## monoclinic MgMnSeTe in Pm, monoclinic, +1% uniaxial strain along [001]
PBEsol results
unit cell dimension a: 6.855 Å
unit-cell parameter b: 3.940 Å
unit-cell parameter c: 6.942 Å
volumetric mass density: 5.381 g/cm³
average nearest-neighbour interatomic distance: 2.739 Å
shortest bond length from Te to its first coordination sphere: 2.810 Å

## ferroelectric LiTaO₃ in R3c, rhombohedral, +0.8% uniaxial strain along [0001]
PBEsol results
unit cell dimension a: 5.128 Å
unit-cell parameter c: 13.88 Å
volumetric mass density: 7.435 g/cm³
average nearest-neighbour interatomic distance: 1.940 Å
shortest bond length from Li to its first coordination sphere: 2.040 Å
distance from lithium to the furthest atom in its first coordination sphere: 2.278 Å
measured: unstrained LiTaO3 (R3c): a = 5.154, c = 13.781 Å (single crystal, 298 K, congruent composition); unstrained LiTaO3 (trigonal (3m), R3c): density 7.46 g/cm³ (single crystal)

## Au, at 5 GPa
PBEsol results
unit cell dimension a: 4.046 Å
volumetric mass density: 19.75 g/cm³
average nearest-neighbour interatomic distance: 2.861 Å
shortest bond length from Au to its first coordination sphere: 2.861 Å
distance from gold to the furthest atom in its first coordination sphere: 2.861 Å
volumetric change: -2.594 %
measured: Au (cubic, Fm-3m) at ambient pressure: a = 4.079 Å (300 K); Au (fc cubic, Fm-3m) at ambient pressure: density 19.3 g/cm³ (293 K)

## FeCo3Si4 in R3
PBEsol results
unit cell dimension a: 6.222 Å
unit-cell parameter c: 7.600 Å
volumetric mass density: 6.745 g/cm³
average nearest-neighbour interatomic distance: 2.286 Å

## cubic NiHgF₃ in Pm3̄m, cubic, spins ferromagnetic
PBEsol results
unit cell dimension a: 4.000 Å
volumetric mass density: 8.207 g/cm³
average nearest-neighbour interatomic distance: 2.166 Å

## rhombohedral V₂Mn₂Fe₁₁Ge₅ in R3̄m, rhombohedral
PBE results
unit cell dimension a: 4.036 Å
unit-cell parameter c: 49.40 Å

## orthorhombic ordered Ta₀.₂₅Nb₀.₇₅Co₃ in Pmm2, orthorhombic, -3.6% uniaxial strain along [010]
PBEsol results
unit cell dimension a: 4.133 Å
unit-cell parameter b: 4.923 Å
unit-cell parameter c: 8.962 Å
volumetric mass density: 10.63 g/cm³
average nearest-neighbour interatomic distance: 2.406 Å
shortest bond length from Ta to its first coordination sphere: 2.465 Å

## orthorhombic Ga₃PAsSb in Imm2, orthorhombic, +2.4% uniaxial strain along [001]
PBEsol results
unit cell dimension a: 4.031 Å
unit-cell parameter b: 4.032 Å
unit-cell parameter c: 17.59 Å
volumetric mass density: 5.075 g/cm³
average nearest-neighbour interatomic distance: 2.463 Å
shortest bond length from Sb to its first coordination sphere: 2.599 Å

## orthorhombic ordered Ba₂MgInSi₁.₅Ge₀.₅ in Fmm2, orthorhombic, +0.5% uniaxial strain along [001]
PBEsol results
unit cell dimension a: 9.129 Å
unit-cell parameter b: 9.868 Å
unit-cell parameter c: 15.91 Å
volumetric mass density: 4.563 g/cm³
average nearest-neighbour interatomic distance: 2.944 Å
shortest bond length from Ba to its first coordination sphere: 3.581 Å

## tetragonal LaPdRuSn₂ in I4̄m2, tetragonal
PBE results
unit cell dimension a: 4.459 Å
unit-cell parameter c: 11.47 Å
volumetric mass density: 8.499 g/cm³
average nearest-neighbour interatomic distance: 2.806 Å
shortest bond length from La to its first coordination sphere: 3.474 Å
distance from lanthanum to the furthest atom in its first coordination sphere: 3.633 Å

## orthorhombic CaMg₄Co in Cmmm, orthorhombic
PBE results
unit cell dimension a: 12.73 Å
unit-cell parameter b: 19.10 Å
unit-cell parameter c: 4.354 Å

## orthorhombic ordered Zr₀.₂₅Ti₀.₇₅Si₀.₅Ge₀.₅ in Pmm2, orthorhombic, at 8 GPa
PBE results
unit cell dimension a: 3.696 Å
unit-cell parameter b: 7.588 Å
unit-cell parameter c: 4.366 Å
volumetric mass density: 5.915 g/cm³
average nearest-neighbour interatomic distance: 2.626 Å
shortest bond length from Zr to its first coordination sphere: 2.706 Å

## trigonal MnZnOS in P3m1, trigonal, -1.5% uniaxial strain along [0001]
PBE results
unit cell dimension a: 3.664 Å
unit-cell parameter c: 5.730 Å
volumetric mass density: 4.198 g/cm³
average nearest-neighbour interatomic distance: 2.110 Å
shortest bond length from Mn to its first coordination sphere: 2.156 Å
distance from manganese to the furthest atom in its first coordination sphere: 2.156 Å

## MgAl₂H₈, 2D sheet
r2SCAN results
unit cell dimension a: 5.197 Å
distance between the outermost atomic planes: 6.720 Å
shortest bond length from Al to its first coordination sphere: 1.574 Å
distance from aluminum to the furthest atom in its first coordination sphere: 1.622 Å

## tetragonal Ti₄H₅ in P4̄2m, tetragonal, +3% biaxial strain in the (001) plane
PBE results
unit cell dimension a: 4.368 Å
unit-cell parameter c: 4.388 Å
volumetric mass density: 3.898 g/cm³
average nearest-neighbour interatomic distance: 1.896 Å
shortest bond length from Ti to its first coordination sphere: 1.887 Å
distance from titanium to the furthest atom in its first coordination sphere: 1.940 Å

## hexagonal SnSbF in P6̄m2, hexagonal
PBEsol results
unit cell dimension a: 4.509 Å
unit-cell parameter c: 3.413 Å
volumetric mass density: 7.169 g/cm³
average nearest-neighbour interatomic distance: 2.773 Å